Computed values

r²SCAN gives the dilute B_{Ge} defect in monoclinic Fe₆Ge₅ (C2/m, No. 12) a ΔH_soln (at solute saturation) of 1.00 eV, a solute-induced volume change of -4.6 Å³ per solute atom and an impurity magnetic moment of -0.2 μB.